Calculated properties

YRu2GaSi in I4mm was studied in DFT-PBEsol, where its V/N equals 17 Å3/atom. ordered Sr<sub>0.5</sub>Ca<sub>0.5</sub>Se<sub>2</sub> in P2/c, no. 13 was studied in DFT-HSE06, where its V/N equals 29 Å3/atom. ordered Ca<sub>3</sub>Si<sub>0.5</sub>Ge<sub>0.5</sub>O in Imm2, no. 44 (at 2 GPa) was studied in r2SCAN+SOC, where its V/N equals 20 Å3/atom. Gd<sub>6</sub>TeO<sub>12</sub> in R-3, no. 148 was studied in DFT-HSE06, where its V/N equals 14 Å3/atom. Within optB86b-vdW, ordered PbS<sub>0.25</sub>Se<sub>0.5</sub>Te<sub>0.25</sub> in Pmm2, no. 25 is found to have a V/N of 30 Å3/atom. Within DFT-r2SCAN, Ba3SrZn2P2Sb2 in Pm is found to have a V/N of 33 Å3/atom. Within DFT-HSE06, Cu<sub>2</sub>HgSiSeS<sub>2</sub>Te in Cm, no. 8 (-1% uniaxial strain along [100]) is found to have a V/N of 22 Å3/atom. MgZnTe2 in P3m1 was studied in optPBE-vdW, where its V/N equals 32 Å3/atom.